CsScO(CO3) [P-62m] by r²SCAN+rVV10 -> net magnetic moment μ 0.00 μ_B/atom
Ge3SiH4 [P3m1] by r²SCAN+rVV10 -> net magnetic moment μ 0.00 μ_B/atom
CuWO4 (copper(II) tungstate) [P-1] by r²SCAN+U (remark: the magnetic order is undecided) -> net magnetic moment μ 0.06 μ_B/atom
HfO2 (hafnium dioxide) [Pmn21] by HSE06 -> net magnetic moment μ 0.00 μ_B/atom
ScS2 [C2/m] by r²SCAN -> net magnetic moment μ 0.00 μ_B/atom
In2P2O7 [P21/c] by r²SCAN+rVV10 -> net magnetic moment μ 0.00 μ_B/atom
NaZn2(HPO4)(PO4) [P-1] by r²SCAN+rVV10 -> net magnetic moment μ 0.00 μ_B/atom
arsenolamprite (arsenic) by r²SCAN+D4 -> net magnetic moment μ 0.00 μ_B/atom
TiTaO4 [C2] by r²SCAN+U -> net magnetic moment μ 0.00 μ_B/atom
2H-molybdenum diselenide by r²SCAN+D4 -> net magnetic moment μ 0.00 μ_B/atom
Ti6CrFe14AlSi6 [R-3] by r²SCAN -> net magnetic moment μ 0.00 μ_B/atom
Mo4N3 [Imm2] by r²SCAN -> net magnetic moment μ 0.00 μ_B/atom